With PBEsol, we obtain for Sb substituting for Te (next to 1 Ga and 2 In) in a sheet of In2Ga4Te3S3 (16.7% Sb) (remark: doubtful) a WF of 5.40 eV.
Calculations on I substituting for Se (site 3 of 3) in NbMo3S2Se6 (P-6m2) (1 in 18) with r2SCAN+D3(BJ) yield an a of 3.311 Å, a c-axis length of 25.80 Å, an average nearest-neighbor distance at the 3-coordinate dopant site of 2.793 Å and a change in average atomic volume of 1.091 %.
With r2SCAN, we obtain for neutral interstitial H in K$_{3}$CoN$_{6}$O$_{12}$ (Fm$\bar{3}$) (44-atom cell) a total spin moment per cell of 1 μB and a max. atomic spin moment m$_{s}$ of 0.257 μB.
Calculations on a neutral vacant P site in RbKAgP (P2$_{1}$/m) (32-atom cell, from the pure elements) with LDA (remark: doubtful: it includes the strain energy of another functional's geometry) yield a formation energy of 2.88 eV.
Calculations on MgSnO$_{3}$ (Cmcm) with vdW-DF2 yield an average volume per atom of 11.7 Å³ per atom.
Calculations on a Ga$_{3}$AlP$_{3}$Sb(11$\bar{2}$0) slab (R3m) (7.9 Å film) with PBEsol yield an electron affinity χ of 4.20 eV.
With HSE06, we obtain for the (010) surface of Cd2P3I (C2/c) (4.6 Å film) a mean distance to the closest neighbouring atom of 2.388 Å, a film thickness measured between the outermost atomic centers of 4.165 Å and a shortest interatomic distance d$_{min}$ of 2.179 Å.
With r2SCAN+SOC, we obtain for Ag-site Pb in chalcopyrite AgAlS$_{2}$ (1 in 8) (remark: doubtful: it includes the strain energy of another functional's geometry) a ΔE$_{sub}$ of 1.94 eV.
With r2SCAN+D3(BJ)-ATM, we obtain for a neutral vacant In site in Sc$_{6}$In$_{2}$N (Fm$\bar{3}$m) (36-atom cell) a mean density of states in a window of roughly ±0.4 eV centred on E$_{F}$ of 0.926 states/eV per atom.
With r2SCAN, we obtain for Sr2MgAu (P4/mmm) an enthalpy of formation of -0.40 eV/atom.
Calculations on a neutral vacant Sn site in cubic UNi$_{2}$Sn (32-atom cell, from the pure elements) with PBEsol yield a formation energy of 3.39 eV.
Calculations on InGaAlP$_{3}$ (Cmc2$_{1}$) with r2SCAN+D3(BJ) yield an enthalpy of formation of -0.52 eV/atom.
Calculations on F-site Cl (site 2 of 6) in Ba$_{2}$TiOF$_{6}$ (Cc) (1 in 24) with HSE06 yield a calculated largest eigenvalue gap in the neighborhood of the Fermi level of 5.362 eV and a calculated energy gap between occupied and unoccupied states of 5.362 eV.
Calculations on In-site Hg in Pt$_{7}$In (Fm$\bar{3}$m) (1 in 4) with vdW-DF-cx yield a mean density of states in a window of roughly ±0.4 eV centred on E$_{F}$ of 1.040 states/eV per atom.
Calculations on Y-site Hf in La$_{5}$Y$_{3}$Sb$_{8}$ (R$\bar{3}$m) (1 in 6) with PBEsol yield a ΔE$_{sub}$ of 1.44 eV.
Calculations on a CuGaSTe(010) slab (Cc) (4.0 Å film) with r2SCAN yield a specific surface energy of 0.32 J/m2.
Calculations on the (11-20) surface of ScInSe2 (R-3m) (3.9 Å film) with PBEsol yield a specific surface energy of 0.44 J/m2.
With HSE06, we obtain for a Ba$_{2}$BiSbO$_{6}$(010) slab (C2/m) (12.0 Å film) a calculated minimum direct energy gap of 2.785 eV.
Calculations on a Pd$_{2}$AgSb(110) slab (Fm$\bar{3}$m) (11.4 Å film) with HSE06 yield a mean density of states in a window of roughly ±0.2 eV centred on E$_{F}$ of 0.379 states/eV per atom.
Calculations on a hexagonal Ni$_{3}$Sn(10$\bar{1}$0) slab (9.1 Å film) with HSE03 (remark: doubtful: it includes the strain energy of another functional's geometry) yield a specific surface energy of 1.50 J/m2.
Calculations on neutral interstitial O in Hf$_{5}$C$_{4}$N (C2/m) (30-atom cell, from the pure elements) with HSE06 (remark: doubtful: it includes the strain energy of another functional's geometry) yield a formation energy of 1.47 eV.
Calculations on a Hf$_{2}$TaSi$_{2}$(100) slab (P4/mbm) (13.6 Å film) with PBEsol yield a specific surface energy of 2.88 J/m2.
Calculations on NbAl$_{8}$ (R3m) (far pair) with r2SCAN (remark: doubtful: the cell, or its vacuum, may be too small for this result) yield an energy of the pair relative to the two isolated defects of 0.300 eV.
Calculations on a neutral Ag-on-Sc antisite defect in Sc$_{3}$Ag$_{4}$Ge$_{2}$ (P31m) (27-atom cell, from the pure elements) with HSE06 (remark: doubtful: it includes the strain energy of another functional's geometry) yield a formation energy of 2.48 eV.
With PBEsol, we obtain for a C54 TiGe$_{2}$(110) slab (6.5 Å film) a WF of 4.55 eV.
Calculations on As-site C (site 3 of 4) in InGa$_{2}$As$_{3}$ (Pmm2) (8.33% C) with PBEsol yield a calculated energy gap between occupied and unoccupied states of 0.000 eV.
With PBEsol+DMFT, we obtain for Co substituting for Os in α-OsP4 (P21/c) (1 in 6) a maximum long-time d-shell magnetic moment in the paramagnetic phase of 0.090 μB and a maximum equal-time d-shell moment of 1.249 μB.
Calculations on a neutral Y-on-Ga antisite defect in YPt$_{3}$Ga$_{4}$ (P4/mmm) (32-atom cell, from the pure elements) with PBEsol yield a formation energy of -0.31 eV.
With PBEsol, we obtain for a neutral vacant B site in In$_{2}$BPAs$_{2}$ (Imm2) (30-atom cell, from the pure elements) a formation energy of -0.88 eV.
With r2SCAN+rVV10, we obtain for Tl-site Pb (site 1 of 2) in ScTl$_{2}$SbTe$_{4}$ (P2/m) (1 in 8) a ΔE$_{sub}$ of 0.60 eV.
Calculations on ZrIrPtZn (I-4m2) with LDA yield a mean density of states in a window of roughly ±0.4 eV centred on E$_{F}$ of 0.317 states/eV per atom.
Calculations on the (11-20) surface of TiTaAlN (P-6m2) (7.5 Å film) with HSE12s+SOC yield a mean density of states in a window of roughly ±0.2 eV centred on E$_{F}$ of 0.442 states/eV per atom.